Calculated properties

| formula | case | functional | remark | bond strength (BDE, 0 K) [eV] |
|---|---|---|---|---|
| the gas-phase dissociation NiHBr → NiBr + H | - | ωB97M-V//ωB97X-D3(BJ) | not checked against measurements | 2.26 |
| gas-phase dissociation AlCl2(NHMe) → AlCl2 + NHMe | - | B2GP-PLYP-D3(BJ)//ωB97X-D3(BJ) | not checked against measurements | 4.25 |
| the gas-phase dissociation InMe(OH2) → InMe + H2O | - | B2GP-PLYP-D3(BJ)//ωB97X-D3(BJ) | not checked against measurements | 0.23 |
| loss of NH3 from GeCl4(NH3) to give GeCl4 in the gas phase | - | r2SCAN-D4//ωB97X-D3(BJ) | not checked against measurements | 0.17 |
| gas-phase dissociation GaCl3(NMe3) → GaCl3 + NMe3 | - | B2GP-PLYP-D3(BJ)//ωB97X-D3(BJ) | not checked against measurements | 1.77 |
| gas-phase bond fission of SiF2(NH2)2 yielding SiF(NH2)2 + F | - | CCSD(T)//ωB97X-D3(BJ) | not checked against measurements | 7.12 |
| gas-phase dissociation TiEtCl3 → TiCl3 + C2H5 | - | PBE0-D3(BJ)//ωB97X-D3(BJ) | not checked against measurements | 2.04 |
| the gas-phase dissociation Si(CH2SiMe3)F3 → Si(CH2SiMe3)F2 + F | - | r2SCAN-D4//ωB97X-D3(BJ) | not checked against measurements | 6.87 |
| gas-phase bond fission of GeF3Cl yielding GeF2Cl + F | - | CCSD(T)//ωB97X-D3(BJ) | not checked against measurements | 5.38 |
| gas-phase dissociation Nb(NtBu)Br → Nb(NtBu) + Br | - | r2SCAN-D4//ωB97X-D3(BJ) | not checked against measurements | 4.13 |
| gas-phase dissociation SiH2(NHMe2) → SiH(NHMe2) + H | - | ωB97M-V//ωB97X-D3(BJ) | not checked against measurements | 3.39 |
| gas-phase dissociation SiMe3(acac) → SiMe3 + acac | acac: acetylacetonato | ωB97M-V//ωB97X-D3(BJ) | not checked against measurements | 4.29 |
| gas-phase dissociation SbCl2(OMe) → SbCl(OMe) + Cl | - | ωB97M-V//ωB97X-D3(BJ) | not checked against measurements | 3.55 |
| separation of gas-phase Sn(SH) into neutral Sn and SH fragments | - | ωB97M-V//ωB97X-D3(BJ) | not checked against measurements; an atom's spin-orbit lowering may be too small | 2.97 |
| gas-phase dissociation AlH(NMe2) → Al(NMe2) + H | - | B2GP-PLYP-D3(BJ)//ωB97X-D3(BJ) | not checked against measurements | 1.74 |
| the gas-phase dissociation IrCp(CO)(NCMe) → IrCp(CO) + MeCN | NCMe: acetonitrile | B2GP-PLYP-D3(BJ)//ωB97X-D3(BJ) | not checked against measurements; a ground state's spin is unsure | 1.92 |
| gas-phase dissociation i-C3F7 → C3F6 + F | parent molecule: heptafluoroisopropyl radical | B2GP-PLYP-D3(BJ)//ωB97X-D3(BJ) | not checked against measurements | 2.78 |
| gas-phase dissociation Hf(OEt)2 → Hf(OEt) + OEt | - | ωB97M-V//ωB97X-D3(BJ) | not checked against measurements; a structure keeps a stray imaginary mode | 5.10 |
| gas-phase dissociation Zr(NMe2)(OH) → Zr(NMe2) + OH | - | r2SCAN-D4//ωB97X-D3(BJ) | not checked against measurements; a ground state's spin is unsure | 5.50 |
| the gas-phase dissociation SiMe(NH2) → SiMe + NH2 | - | r2SCAN-D4//ωB97X-D3(BJ) | not checked against measurements | 4.32 |
| gas-phase bond fission of WO2F2 yielding WO2F + F | - | CCSD(T)//ωB97X-D3(BJ) | not checked against measurements | 6.02 |
| gas-phase dissociation SnMeI3 → SnMeI2 + I | - | CCSD(T)//ωB97X-D3(BJ) | not checked against measurements | 2.52 |
| the gas-phase dissociation CH2(SiCl3)2 → SiCl3CH2SiCl2 + Cl | parent molecule: bis(trichlorosilyl)methane | PBE0-D3(BJ)//ωB97X-D3(BJ) | not checked against measurements | 4.65 |
| the gas-phase dissociation Cu(OEt) → Cu + OEt | - | B2GP-PLYP-D3(BJ)//ωB97X-D3(BJ) | not checked against measurements; a structure keeps a stray imaginary mode | 2.54 |